PBEsol gives perovskite SrTiO3 with 6 Sn for Ti in 8 formula units (one quasi-random cell, stress-free, space group P21, pseudocubic axes a ≤ b ≤ c, single domain at 0 K and fixed strain) (remark: the same calculation in r2SCAN+rVV10 missed its lab check; omits the quantum motion that keeps real SrTiO3 non-polar) a smallest principal component of the static permittivity tensor of 22.0, a median eigenvalue of the static permittivity tensor εs of 22.9 and a maximum principal static relative permittivity of 26.9.
ωB97M-V/SMD//B3LYP-D4 gives the aqueous-phase hydrolysis of the Si-N linkage by water in the Si(CH2SiH3)(OH)2-NHSiH3 cluster representing SiCN (extra explicit H2O: 3, medium: pure water, mechanism: direct with no adduct) (remark: this method missed its lab check) a Gibbs free energy of association of the separated reactants into the reactant complex at 25 °C of 13.8 kJ mol⁻¹, a ΔG‡ relative to separated reactants (Si–O forming, Si–N breaking, 3 H transfers, 25 °C) of 94.2 kJ mol⁻¹ and a Gibbs free energy change from the separated reactants to the product complex at 25 °C of -19.3 kJ mol⁻¹.
harmonic transition-state theory on RPBE//rev-vdW-DF2 predicts that splitting of chemisorbed SiH3I into adsorbed SiH3 and an iodine adatom on Si-terminated TaSi2(10-12) (remark: it probably has a faster way to split; the saddle is mainly another motion than the bond's breaking) has a log10 of the reactive uptake coefficient per gas-surface collision at T = 300 °C of -8.2.
PBEsol gives polar orthorhombic ZrO2 (space group 29) with cation-site Ca at 3.12% and compensating O vacancies on 1.56% of the O sublattice ((001) film with εxx = εyy = -2% in the film plane, one quasirandom Zr31CaO63 supercell, monodomain, index 1 for the long axis, index 3 for the polarization direction relative to fluorite) (remark: not checked against measurements; functionals disagree widely) a piezoelectric stress coefficient e33 of -0.77 C m⁻².
r2SCAN+rVV10 predicts that a Cl atom (bonded to 3 Cu of the surface) of adsorbed atomic Cl on adsorbate-free Cu(111) (surface coverage 1.14 nm⁻²) has a minimum Cl–Cu bond distance to the substrate of 2.35 Å, a distance from Cl to the farthest surface Cu atom bonded to it of 2.36 Å and a z − z(top heavy atom of the adsorbate-free surface) of 1.9 Å.
r2SCAN predicts that an O atom (bonded to 2 In, 1 Ga and 1 Zn; 3.02 Å from the defect) at an O vacancy (charge +2; the missing O was bonded to 1 In, 2 Ga and 1 Zn; nearest metals In at 2.3 Å, Zn at 2.3 Å, Ga at 2.4 Å, Ga at 2.7 Å and Ga at 2.9 Å) in InGaZnO4 in the amorphous state (remark: not checked against measurements; a learned potential made the glass; includes a lasting rearrangement of the glass; without the cell's charged background, about 0.2 eV higher per unit of positive charge; with the core hole its sign may differ) has a ΔEB(O 1s, initial state) with respect to the pristine-film O average of -0.15 eV and a ΔEB(O 1s, initial state) with respect to the same site in the defect-free cell of 0.18 eV.
r2SCAN predicts that B on Si's site next to a vacancy of Si in diamond cubic Si (Fd-3m) (charge +1, C3v symmetry, local vibrational mode: the only one, 2-fold degenerate) has a harmonic frequency ω of 692 1/cm, a harmonic wavenumber for a supercell of 64 lattice sites with single-k-point sampling of 687 1/cm and a harmonic vibrational frequency with the defect's ¹¹B replaced by ¹⁰B of 718 1/cm.
binary-encounter-Bethe (BEB) theory on Hartree-Fock orbitals with an ωB97M-V threshold gives gaseous Ti(GeH3)Cl3 (name: trichloro(germyl)titanium) (remark: not checked against measurements; Hartree-Fock's electronic state may differ from DFT's) a total electron ionization cross section at 10 eV of 0.0410 Å², a total electron ionization cross section at 12 eV of 0.290 Å², a total electron ionization cross section at 15 eV of 1.77 Å², a total electron ionization cross section at 20 eV of 5.99 Å², a total electron ionization cross section at 30 eV of 11.4 Å² and a total electron ionization cross section at 50 eV of 15.5 Å².
r2SCAN gives an O atom (neighbours Zn at 1.92 Å (which has 4 O), In at 2.07 Å (6 O), In at 2.11 Å (6 O)) in a-In–Ga–Zn–O with cation ratio In:Ga:Zn = 10:1:1 (pristine, quenched model 3) (remark: not checked against measurements; a learned potential made the glass) a ΔEB(O 1s, initial state) with respect to the pristine-film O average of -0.51 eV.
transition-state theory on r2SCAN+rVV10 predicts that tricarbonyl(cycloheptatriene)molybdenum adsorbed on amorphous Al2O3 surface bearing 7.2 OH groups per nm² (1.11 nm² supercell) (remark: not checked against measurements; one patch of a glass that a learned potential made; the slab has a lower form) has an Arrhenius activation energy for molecular desorption (250 °C) of 1.06 eV, a log10 of the frequency factor for molecular desorption in s⁻¹ at 250 °C of 18.9, a log10 of the first-order rate constant for molecular desorption in s⁻¹ at 150 °C of 6.3, a log10 of the first-order rate constant for molecular desorption in s⁻¹ at 250 °C of 8.7, a log10 of the first-order rate constant for molecular desorption in s⁻¹ at 350 °C of 10.3 and a log10 of the first-order rate constant for molecular desorption in s⁻¹ at 450 °C of 11.5.
r2SCAN gives NiSi (Pnma) (MnP-type structure, axes b < a < c, in tension along [101], other stresses relaxed) (remark: past the peak, where the crystal may have given way) an elastic strain energy per atom under a tensile strain of 4.1% of 10.2 meV atom⁻¹.
CCSD(T)//ωB97X-D3(BJ) predicts that the gas-phase ion-pair formation e⁻ + AlMe2I → AlMeI⁺ + CH3⁻ + e⁻ (remark: not checked against measurements) has a thermodynamic threshold (T = 0 K) of 10.13 eV.
r2SCAN predicts that Rh on the Si site in disilicon dinitride oxide (No. 36) has a Bader charge on Rh for defect charge state q = +1 of 1.43 e, a Bader charge on Rh for defect charge state q = 0 of 1.30 e, a Bader charge on Rh for defect charge state q = -3 of 0.37 e and a Bader charge on Rh for defect charge state q = -4 of -0.03 e.
optB88-vdW//rev-vdW-DF2 predicts that the reaction Al(CH3CH(CH2)CH3)2Cl* → Al(CH3CH(CH2)CH3)2* + Cl* on Al-terminated Al3Ti(110) (remark: the same calculation in rev-vdW-DF2 missed its lab check) has a forward barrier Ea,fwd, referenced to the adsorbed reactant of 0.35 eV and an ETS relative to the gas-phase reactant of -1.14 eV.
LDA predicts that polar orthorhombic ZrO2 (space group 29) with a cation-site Ti fraction of 12.5% (zero stress, one Zr28Ti4O64 special quasirandom structure (SQS)) (remark: not checked against measurements) has a cell parameter a of 5.186 Å, a b-axis length of 4.971 Å and a c-axis lattice parameter of 4.999 Å.
r2SCAN predicts that an O atom (bonded to 3 In and 1 Zn; 2.65 Å from the defect) at interstitial H (charge -1; as a hydroxyl; nearest metals Zn at 2.6 Å, In at 2.7 Å, In at 2.8 Å, Zn at 2.9 Å and In at 3.1 Å) in amorphous In-Zn oxide (In:Zn = 2:1) (remark: not checked against measurements; a learned potential made the glass; it may ionize in a larger cell; metals trap two of the electrons, and in HSE06 such forms are almost never as stable as charge +1; without the cell's charged background, about 0.2 eV higher per unit of positive charge; with the core hole its sign may differ) has a ΔEB(O 1s, initial state) with respect to the pristine-film O average of -0.18 eV and a ΔEB(O 1s, initial state) with respect to the same site in the defect-free cell of -0.09 eV.
DD-PBE0 predicts that oxygen interstitial (O_i) in a-In-Ga-Zn-O with In:Ga:Zn = 2:3:1 (EF = Ec, μ = ½E(O2), O_a–O_b peroxo species when q = 0, r(O_a–In) = 2.16, 2.26 Å, r(O_b–In) = 2.16, 2.24 Å) (remark: a learned potential made the glass; not checked against measurements, and a related check on crystals missed; one site in one model) has a defect formation energy, q = 0 of 1.08 eV and a defect formation energy, q = -2 of -2.55 eV.
RPBE//rev-vdW-DF2 predicts that the reaction 1/2 Co2(CO)8(g) → Co(s) + 4 CO(g) (remark: this method missed its lab check, putting depositions too far uphill) has a ΔE_elec of reaction of 2.66 eV, a thermodynamic driving force as ΔG of reaction at 200 °C, each gas at 1 bar of 0.00 eV, a thermodynamic driving force as ΔG of reaction at 300 °C, each gas at 1 bar of -0.51 eV and a thermodynamic driving force as ΔG of reaction at 400 °C, each gas at 1 bar of -1.01 eV.
transition-state theory on HSE06-D3(BJ)//r2SCAN+rVV10 predicts that the reaction [C2H3O2]* + Mo(NtBu)2(NMe2)2 → NMe2* + [C2H3O2]Mo(NtBu)2(NMe2) (Mo(NtBu)2(NMe2)2 = bis(tert-butylimido)bis(dimethylamido)molybdenum) at a full inhibitor layer of acetic acid (bound by AcOH + NH2* → C2H3O2* + NH3; 4.3 per nm²), less one molecule per cell, on non-crystalline Si3N4 with 4.3 surface NH2 and 4.3 surface NH per square nanometer (1.16 nm² supercell, gas pressure 10 Pa) (remark: not checked against measurements; an unconfirmed saddle; its edge-sharing tetrahedra may be unusually reactive; one patch of a glass that a learned potential made; the slab has a lower form; with estimated vibrations) has a log₁₀ of the net reaction rate per surface site (s⁻¹) at 150 °C, side reactions ignored of -25.1, a log₁₀ of the net reaction rate per surface site (s⁻¹) at 250 °C, side reactions ignored of -21.5 and a log₁₀ of the net reaction rate per surface site (s⁻¹) at 350 °C, side reactions ignored of -19.1.
RPBE gives a single Rh adatom at an A-type step on Rh(111) with Ru in every other edge site (remark: the same calculation in r2SCAN+rVV10 missed its lab check on metal adatoms; the slab's magnetism may be an artefact; the added element's arrangement is assumed) an adsorption energy at the step foot, relative to the free atom (negative = bound) of -4.861 eV.
r2SCAN+rVV10 on r2SCAN geometries gives an extra Ru atom in amorphous silicon oxycarbide with 9% C and no H (charge +3, Fermi level at mid-gap, mean over cells' lowest sites) (remark: not checked against measurements; the glass is a bond-switching model) a dissolution energy relative to bulk Ru of 9.03 eV and an insertion energy relative to an isolated Ru atom of 2.36 eV.
r2SCAN+rVV10 gives the reaction O-H* + SnMe4 → O-SnMe3* + CH4 (first ligand exchange) on (010)-oriented β-Ga2O3 with a hydroxylated surface, 5.8 terminal and 5.8 bridge-bonded OH per nm² (1.37 nm² surface cell) a Bader charge of reacting H (TS) of 0.52 e, a Bader charge of reacting Sn (TS) of 1.79 e and a Bader charge of reacting C (TS) of -0.44 e.
ωB97M-V//ωB97X-D3(BJ) predicts that the gas-phase dissociation HfCl(OMe)3⁺ → Hf(OMe)3 + Cl⁺ (remark: not checked against measurements) has a fragmentation energy at 0 K of 8.86 eV.
ωB97X-D3(BJ) gives gaseous Ge(NMe2) (name: (dimethylamido)germanium) a zero-point vibrational energy of 2.244 eV.
r2SCAN gives a Ga atom (bonded to 4 O; 3.44 Å from the defect) at an O vacancy holding one H (charge -1; as H on metal; the missing O was bonded to 1 In, 2 Ga and 1 Zn; nearest metals Ga at 1.6 Å, In at 1.8 Å, Ga at 2.1 Å, Zn at 2.6 Å and Zn at 3.6 Å) in a-In–Ga–Zn–O with cation ratio In:Ga:Zn = 1:2:1 (remark: not checked against measurements; a learned potential made the glass; metals trap two of the electrons, and in HSE06 such forms are almost never as stable as charge +1; without the cell's charged background, about 0.2 eV higher per unit of positive charge; with the core hole its sign may differ) a ΔEB(Ga 1s, initial state) with respect to the pristine-film Ga average of -0.22 eV and a ΔEB(Ga 1s, initial state) with respect to the same site in the defect-free cell of -0.11 eV.
transition-state theory on optB88-vdW//r2SCAN+rVV10 gives the reaction [CHO2]* + Hf(NMe2)4 → NMe2* + [CHO2]Hf(NMe2)3 (Hf(NMe2)4 = tetrakis(dimethylamido)hafnium) at a full inhibitor layer of HCOOH (bound by HCOOH + OH* → CHO2* + H2O; 4.1 per nm²) on amorphous SiO2 surface bearing 4.1 OH groups per nm² (1.45 nm² supercell, gas pressure 10 Pa) (remark: not checked against measurements; an unconfirmed saddle; one patch of a glass that a learned potential made; the slab has a lower form; with estimated vibrations) a log₁₀ of the net reaction rate per surface site (s⁻¹) at 150 °C, side reactions ignored of -7.6, a log₁₀ of the net reaction rate per surface site (s⁻¹) at 250 °C, side reactions ignored of -7.2 and a log₁₀ of the net reaction rate per surface site (s⁻¹) at 350 °C, side reactions ignored of -6.9.
PBE0-D3(BJ)//ωB97X-D3(BJ) predicts that the gas-phase dissociative electron attachment e⁻ + AlMe2Cl → AlMe2⁻ + Cl (remark: not checked against measurements) has a thermodynamic threshold (T = 0 K) of 4.38 eV.
r2SCAN gives carbon (No. 227) (under [210] uniaxial tensile stress) (remark: past the first instability in r2SCAN) a minimum phonon frequency over q-points commensurate with a small supercell at a tensile strain of 20% (excluding acoustic modes at Γ, imaginary given as negative) of 11.71 THz.
r2SCAN+rVV10 predicts that benzaldehyde adsorbed on bare β-Mo2N(001) (coverage 0.69 per nm², intact) (remark: the surface is metastable, as it has a lower form) has a min. d(C–Mo), adsorbate C to surface Mo of 2.21 Å, a min. d(O–Mo), adsorbate O to surface Mo of 2.24 Å, a largest C-O bond length change upon adsorption of 0.145 Å, a largest-magnitude change in C-C bond length on adsorption (signed) of 0.090 Å and a largest C-H bond length change upon adsorption of -0.019 Å.
r2SCAN gives an O atom (bonded to 1 Ga and 2 Zn; 3.11 Å from the defect) at interstitial H (charge -1; as a hydroxyl; nearest metals Zn at 2.2 Å, Zn at 2.4 Å, Zn at 2.4 Å, Ga at 2.6 Å and In at 2.9 Å) in a-In–Ga–Zn–O with cation ratio In:Ga:Zn = 1:1:4 (remark: not checked against measurements; a learned potential made the glass; it may ionize in a larger cell; metals trap two of the electrons, and in HSE06 such forms are almost never as stable as charge +1; without the cell's charged background, about 0.2 eV higher per unit of positive charge; with the core hole its sign may differ) a ΔEB(O 1s, initial state) with respect to the pristine-film O average of -0.77 eV and a ΔEB(O 1s, initial state) with respect to the same site in the defect-free cell of -0.24 eV.
r2SCAN gives polar orthorhombic (Pca21) ZrO2 with N on 1.56% of the anion sites and F on 1.56% of the anion sites (stress-free, Zr32O62NF cell) (remark: not checked against measurements) a tr(ε∞)/3 of 5.05.
HSE06 predicts that an O vacancy near the interface of HfO2 on SiO2 on Si(001) (amorphous HfO2 side of the first SiO2/HfO2 boundary, interface 2, depth 2.7 Å, site coordinated to 3 Hf) (remark: one site in one model) has a spin-only total magnetic moment of the supercell, charge state +2 of 0.00 μ_B and a shortest Hf–Hf internuclear distance across the vacancy with defect charge q = +2 of 3.68 Å.